Q: What does HSE06 give for Eu2Co(BO3)2 (C2/m, #12)?
A: The calculated band gap is 1.22 eV.

Q: What does HSE06 give for KTmCdBr6 (P-31c, #163) (remark: 4f levels left out)?
A: The calculated smallest valence-to-conduction band separation at the same k-point is 4.73 eV.

Q: What does r2SCAN give for BaMgRhGa2 (P4/mmm, #123)?
A: The formation energy is -0.54 eV per atom.

Q: What does r2SCAN give for Y3Ni2RhIn3 (P-62m, #189)?
A: The product of resistivity and electron mean free path along the least favourable axis is 17.1 ×10⁻¹⁶ Ω m².

Task: estimate the r2SCAN result for BaTeO3 (Pnma, #62).
Answer: average Ba Bader charge 1.66 e, average Te Bader charge 2.23 e and average O Bader charge -1.30 e

Q: What does r2SCAN give for MgRuZn6 (C2/m, #12)?
A: The interband ε2 at 0.5 eV is 25, the interband ε2 at 0.75 eV is 22, the interband ε2 at 1 eV is 27, the interband ε2 at 1.25 eV is 34, the interband ε2 at 1.5 eV is 30 and the interband ε2 at 2 eV is 29.

Q: What does r²SCAN+rVV10 give for TaOAt2 (C2/m)?
A: The formation energy is -1.27 eV per atom.

Q: What does r2SCAN give for VMoPd4 (Pmmm, #47)?
A: The shear modulus of elasticity is 92.3 GPa, the tensile modulus is 241 GPa, the Poisson's ratio is 0.31, the density is 10.8 g/cm3, the modulus of hydrostatic compression is 208 GPa and the universal elastic anisotropy (AU) is 0.87.

Task: estimate the r²SCAN+U+rVV10 result for Cs2CoBr4Cl2 (Immm).
Answer: Cl 3p orbital occupancy per atom 5.5 and occupied Cl 3p band centre relative to EF -2.01 eV

Q: What does r2SCAN give for HfTi4Ir (C2/m)?
A: The 5d-projected local density of states at the Fermi level per eV per hafnium atom is 0.48, the 3d-projected local density of states at the Fermi level per eV per titanium atom is 0.86 and the 5d-projected local density of states at the Fermi level per eV per iridium atom is 0.12.

Task: estimate the r2SCAN result for AgIn2S3Cl (R-3m, #166).
Answer: average QTAIM atomic volume of Ag 21.8 Å³, average QTAIM atomic volume of In 15.5 Å³, average QTAIM atomic volume of S 27.0 Å³ and average QTAIM atomic volume of Cl 29.3 Å³

Q: What does r2SCAN give for YHf2ZrN4 (Imma, #74)?
A: The interband ε2 at 3 eV is 1.2 and the interband ε2 at 5 eV is 3.8.

Q: What does r²SCAN+U give for Fr2V3O8 (P4bm, #100)?
A: The hull distance is 0.0 meV per atom, the density is 4.81 g/cm3 and the SOC-corrected formation energy is -2.437 eV per atom.

Task: estimate the r²SCAN+rVV10 result for Ba2GeO2Te2 (P21/m, #11).
Answer: electron effective mass m* 0.28 m_e

Q: What does r2SCAN give for FeAl2 (Cmcm, #63)?
A: The mean local plus induced spin moment per Fe atom is 1.63 Bohr magnetons.

Task: estimate the r2SCAN result for YMgSi3 (Cmcm, #63).
Answer: product of resistivity and electron mean free path along the least favourable axis 18.4 ×10⁻¹⁶ Ω m²

Q: What does r2SCAN give for ScHfPd4Si2 (Amm2, #38)?
A: The density of states at the Fermi level with spin-orbit coupling is 0.39 per eV per atom.

Q: What does r²SCAN+U give for Li2MnNpCl8 (P2/m, #10)?
A: The band center ε_3p − E_VBM of occupied Cl states is -2.17 eV.

Q: What does r2SCAN give for CaSn5 (Immm)?
A: The plasma frequency ωp is 6.09 eV, the RMS Fermi velocity is 9.91 ×10⁵ m/s, the ρ·λ is 14.4 ×10⁻¹⁶ Ω m², the minimum unscreened plasma frequency is 4.40 eV, the largest principal value of ωp is 7.00 eV and the ρλ product along the best axis is 11.3 ×10⁻¹⁶ Ω m².

Q: What does r2SCAN give for La4Cu3O4Se4 (I-42m, #121)?
A: The bare Drude plasma energy is 1.56 eV, the lowest of the three principal unscreened plasma energies is 0.84 eV, the lowest plasmon energy is 0.83 eV, the spectral width of the transmission window above the plasmon is 0.94 eV, the solar absorptivity of the opaque material is 78 % and the daylight transmittance of a 10 nm film is 85 %.

Q: What does HSE06 give for MgFeSi2O6 (C2/c, #15)?
A: The calculated smallest valence-to-conduction band separation at the same k-point is 3.48 eV.

Q: What does r²SCAN+rVV10 give for C32H24N2O14Rh2 (P-1)?
A: The band gap pressure coefficient is -89.2 meV/GPa, the calculated bandgap volume deformation potential αV is 0.91 eV, the calculated direct band gap deformation potential ∂Eg,dir/∂ln V is 0.91 eV, the logarithmic volume derivative of the magnetic moment is 0.00 and the modulus of hydrostatic compression is 10.2 GPa.

Q: What does r2SCAN give for CoIr (I41/amd, #141)?
A: The interband ε2 at 0.5 eV is 107, the interband ε2 at 0.75 eV is 68, the interband ε2 at 1 eV is 47, the interband ε2 at 1.25 eV is 41, the interband ε2 at 1.5 eV is 41 and the interband ε2 at 2 eV is 36.

Task: estimate the r2SCAN result for AgTa3O8 (Ibam, #72).
Answer: closest Ta–O contact distance 1.93 Å and closest Ag–O contact distance 2.54 Å

Q: What does r²SCAN+rVV10 give for Ba2SnBi3 (Pnma)?
A: The Ba 5p orbital occupancy per atom is 6.0, the occupied Ba 5p band centre relative to EF is -14.19 eV, the Sn 5s orbital occupancy per atom is 1.6, the occupied Sn 5s band centre relative to EF is -7.18 eV, the Sn 5p orbital occupancy per atom is 2.6 and the Bi 6s orbital occupancy per atom is 1.9.

Task: estimate the r2SCAN result for Mg6AuGa2 (Immm).
Answer: 5d-projected local density of states at the Fermi level per eV per gold atom 0.018, 4s-projected local density of states at the Fermi level per eV per gallium atom 0.051 and 4p-projected local density of states at the Fermi level per eV per gallium atom 0.82

Q: What does r2SCAN give for Sr2ZnAl4Si3 (P-4m2, #115)?
A: The reflectivity (450 nm) is 57 %, the reflectivity (550 nm) is 55 %, the reflectivity (633 nm) is 54 % and the reflectivity (650 nm) is 54 %.

Q: What does r²SCAN+U+rVV10 give for Cs3Cu2HgCl9 (P-3m1, #164)?
A: The electric field gradient Vzz at Cu is -0.03 ×10²¹ V/m².

Q: What does r2SCAN give for TiNb3Fe8 (R3m)?
A: The Js is 1.17 T and the spin polarisation at the Fermi level is 28 %.

Q: What does r2SCAN give for NbFeCoAl (F-43m, #216)?
A: The Nb 4d orbital occupancy per atom is 4.4, the occupied Nb 4d band centre relative to EF is -3.06 eV, the Fe 3d orbital occupancy per atom is 6.9, the occupied Fe 3d band centre relative to EF is -1.96 eV, the Co 3d orbital occupancy per atom is 7.8 and the occupied Co 3d band centre relative to EF is -2.56 eV.

Task: estimate the r²SCAN+U result for FeTiSbO6 (P42nm, #102).
Answer: band gap pressure coefficient 12.0 meV/GPa, calculated bandgap volume deformation potential αV -2.54 eV, calculated direct band gap deformation potential ∂Eg,dir/∂ln V -2.54 eV, logarithmic volume derivative of the magnetic moment 0.04 and modulus of hydrostatic compression 212 GPa

Task: estimate the r2SCAN result for La2Cu5Ge3 (Ibam, #72).
Answer: plasma frequency ωp 3.10 eV, RMS Fermi velocity 3.68 ×10⁵ m/s, ρ·λ 20.8 ×10⁻¹⁶ Ω m², minimum unscreened plasma frequency 3.03 eV, largest principal value of ωp 3.22 eV and ρλ product along the best axis 20.3 ×10⁻¹⁶ Ω m²